First-principles data

crystal  space group  case  method  magnetic moment [μB/atom]  observed
Sr2HfRuO6  C2/m  +2% biaxial strain in the (001) plane  r²SCAN  0.20  -
InCr3O6  R3  -  r²SCAN  0.90  -
iron indium oxide FeInO3  R32  at 4 GPa  GGA-PBE  0.00  -
cadmium cobalt oxide CdCoO3  P4/mmm  started as P4/mmm  PW91  0.48  -
FeCoNi2 intermetallic  R3m  at 1.5 GPa  GGA-PBEsol  1.42  -
vanadium nickel telluride VNi3Te8  -  two-dimensional (2D) nanosheet, +1.5% biaxial strain in its plane  r²SCAN  0.15  -
TiNbCo4 intermetallic  F-43m  -0.75% biaxial strain in the (001) plane  GGA-PBE  0.21  -
Ni  -  spins alternating (111) planes  GGA-PBEsol  0.00  Ni (Fm-3m): saturation moment per atom 0.6 μB (bulk value)